Calculated properties

Pd interstitial migration in alpha-quartz SiO2 (path: the lowest for long-range travel along one line, charge 0) was studied in r²SCAN (remark: a rival form or path lies close; not checked against measurements), where its activation energy for migration under hydrostatic strain, volume change -1.5% equals 0.062 eV, its activation energy for migration under hydrostatic strain, volume change +1.5% equals 0.050 eV, its diffusion barrier at -2% equibiaxial strain in the (001) plane equals 0.067 eV, its diffusion barrier at +2% equibiaxial strain in the (001) plane equals 0.068 eV, its diffusion barrier for the most favourable orientation under uniaxial [100] loading, strain -1% equals 0.057 eV and its diffusion barrier for the most favourable orientation under uniaxial [100] loading, strain +1% equals 0.044 eV.